Computed values

formula & space group & case & method & result \\
\hline
Co6 Cu5 O12 & R3m & - & r2SCAN+U+rVV10 & formation energy per atom -1.0 eV per atom \\
Bi1 Rh1 S1 & P213 & - & r2SCAN+rVV10 & rigidity modulus 69 GPa; elastic modulus 175 GPa \\
K1 Ni2 O4 & P21/m & - & r2SCAN+U & crystallographic density Dx 4.19 g/cc \\
AgGeH2SI3 & Cc & carriers: holes & hybrid DFT (HSE06) & hole mass mh along the lowest-mass direction with the HSE06 hybrid functional 0.46 m₀; maximum effective mass of holes over all directions with the HSE06 hybrid functional 0.76 m₀; assured hole density-of-states effective mass (HSE06) 0.58 m₀; hole Fermi surface complexity factor (HSE06) 0.9; assured valence-band Fermi surface complexity factor Nv*K* from HSE06 0.9; minimum same-k energy spacing between the topmost valence band and the next near the valence band maximum in HSE06 0.20 eV \\